G0W0 from r2SCAN predicts that L12 Pt3Ag in Pm-3m has a hot-electron lifetime at 2 eV (G0W0) of 5.6 fs, a G₀W₀ IMFP for 2 eV electrons of 5.2 nm, a G₀W₀ IMFP for 5 eV electrons of 2.9 nm, a hot-hole lifetime at 2 eV (G0W0) of 2.4 fs and an inelastic scattering length of holes at 2 eV in the G0W0 approximation of 1.1 nm.
G0W0 from r2SCAN gives Sb3SeS3 in P-1 a hot-electron lifetime at 2 eV (G0W0) of 9.6 fs, a G₀W₀ IMFP for 2 eV electrons of 3.5 nm, a G₀W₀ IMFP for 5 eV electrons of 0.7 nm, a hot-hole lifetime at 2 eV (G0W0) of 7.8 fs and an inelastic scattering length of holes at 2 eV in the G0W0 approximation of 1.4 nm.
G0W0 from r2SCAN gives Ti3V in Cmcm a hot-electron lifetime at 2 eV (G0W0) of 4.5 fs, a G₀W₀ IMFP for 2 eV electrons of 0.8 nm, a G₀W₀ IMFP for 5 eV electrons of 0.4 nm, a hot-hole lifetime at 2 eV (G0W0) of 2.2 fs and an inelastic scattering length of holes at 2 eV in the G0W0 approximation of 0.6 nm.
G0W0 from r2SCAN gives Ti2GaSi3 in Amm2 a hot-electron lifetime at 2 eV (G0W0) of 9.8 fs, a G₀W₀ IMFP for 2 eV electrons of 2.62 nm, a G₀W₀ IMFP for 5 eV electrons of 0.9 nm, a hot-hole lifetime at 2 eV (G0W0) of 9.0 fs and an inelastic scattering length of holes at 2 eV in the G0W0 approximation of 4.6 nm.
G0W0 from r2SCAN predicts that A15 Mo3Ge in Pm-3n has a hot-electron lifetime at 2 eV (G0W0) of 9.3 fs, a G₀W₀ IMFP for 2 eV electrons of 3.1 nm, a G₀W₀ IMFP for 5 eV electrons of 0.8 nm, a hot-hole lifetime at 2 eV (G0W0) of 15.2 fs and an inelastic scattering length of holes at 2 eV in the G0W0 approximation of 4.3 nm.
G0W0 from r2SCAN predicts that Sc2Nb in C2/m has a hot-electron lifetime at 2 eV (G0W0) of 4.0 fs, a G₀W₀ IMFP for 2 eV electrons of 0.7 nm, a G₀W₀ IMFP for 5 eV electrons of 0.2 nm, a hot-hole lifetime at 2 eV (G0W0) of 2.6 fs and an inelastic scattering length of holes at 2 eV in the G0W0 approximation of 0.6 nm.
G0W0 from r2SCAN gives Bi3Sb2Te2 in C2/m a hot-electron lifetime at 2 eV (G0W0) of 7.6 fs, a G₀W₀ IMFP for 2 eV electrons of 3.3 nm, a G₀W₀ IMFP for 5 eV electrons of 1.4 nm, a hot-hole lifetime at 2 eV (G0W0) of 11.9 fs and an inelastic scattering length of holes at 2 eV in the G0W0 approximation of 6.0 nm.
G0W0 from r2SCAN gives Y2AlGe3 in Pnma a hot-electron lifetime at 2 eV (G0W0) of 9.0 fs, a G₀W₀ IMFP for 2 eV electrons of 2.7 nm, a G₀W₀ IMFP for 5 eV electrons of 0.57 nm, a hot-hole lifetime at 2 eV (G0W0) of 9.2 fs and an inelastic scattering length of holes at 2 eV in the G0W0 approximation of 3.1 nm.
G0W0 from r2SCAN gives Nb3C2 in R-3m a hot-electron lifetime at 2 eV (G0W0) of 8.9 fs, a G₀W₀ IMFP for 2 eV electrons of 4.7 nm, a G₀W₀ IMFP for 5 eV electrons of 0.9 nm, a hot-hole lifetime at 2 eV (G0W0) of 7.3 fs and an inelastic scattering length of holes at 2 eV in the G0W0 approximation of 1.88 nm.
G0W0 from r2SCAN gives Ba3CdGa in Cmcm a hot-electron lifetime at 2 eV (G0W0) of 3.5 fs, a G₀W₀ IMFP for 2 eV electrons of 0.8 nm, a G₀W₀ IMFP for 5 eV electrons of 0.3 nm, a hot-hole lifetime at 2 eV (G0W0) of 1.3 fs and an inelastic scattering length of holes at 2 eV in the G0W0 approximation of 0.5 nm.
G0W0 from r2SCAN predicts that orthorhombic platinum monosilicide in Pnma (start: r²SCAN) has a hot-electron lifetime at 2 eV (G0W0) of 9.0 fs, a G₀W₀ IMFP for 2 eV electrons of 6.5 nm, a hot-hole lifetime at 2 eV (G0W0) of 14.3 fs, an inelastic scattering length of holes at 2 eV in the G0W0 approximation of 6.9 nm and a G₀W₀ IMFP for 5 eV electrons of 2.2 nm.
G0W0 from r2SCAN gives MgV4Ru5 in P4/mmm a hot-electron lifetime at 2 eV (G0W0) of 2.4 fs, a G₀W₀ IMFP for 2 eV electrons of 0.6 nm, a G₀W₀ IMFP for 5 eV electrons of 1.1 nm, a hot-hole lifetime at 2 eV (G0W0) of 11.3 fs and an inelastic scattering length of holes at 2 eV in the G0W0 approximation of 3.52 nm.
G0W0 from r2SCAN predicts that Cr2GaC in P63/mmc has a hot-electron lifetime at 2 eV (G0W0) of 4.9 fs, a G₀W₀ IMFP for 2 eV electrons of 0.91 nm, a G₀W₀ IMFP for 5 eV electrons of 0.5 nm, a hot-hole lifetime at 2 eV (G0W0) of 4.4 fs and an inelastic scattering length of holes at 2 eV in the G0W0 approximation of 1.0 nm.
G0W0 from r2SCAN gives Sc2PdGe in P2_1/m a hot-electron lifetime at 2 eV (G0W0) of 5.2 fs, a G₀W₀ IMFP for 2 eV electrons of 0.9 nm, a G₀W₀ IMFP for 5 eV electrons of 0.3 nm, a hot-hole lifetime at 2 eV (G0W0) of 4.8 fs and an inelastic scattering length of holes at 2 eV in the G0W0 approximation of 1.9 nm.
G0W0 from r2SCAN gives Tc2Si in I4/mmm a hot-electron lifetime at 2 eV (G0W0) of 7.8 fs, a G₀W₀ IMFP for 2 eV electrons of 3.5 nm, a G₀W₀ IMFP for 5 eV electrons of 1.7 nm, a hot-hole lifetime at 2 eV (G0W0) of 10.6 fs and an inelastic scattering length of holes at 2 eV in the G0W0 approximation of 2.8 nm.
G0W0 from r2SCAN predicts that A15 Nb3Al in Pm-3n (start: r²SCAN) has a hot-electron lifetime at 2 eV (G0W0) of 6.4 fs, a G₀W₀ IMFP for 2 eV electrons of 4.1 nm, a hot-hole lifetime at 2 eV (G0W0) of 4.0 fs, an inelastic scattering length of holes at 2 eV in the G0W0 approximation of 1.1 nm and a G₀W₀ IMFP for 5 eV electrons of 0.6 nm.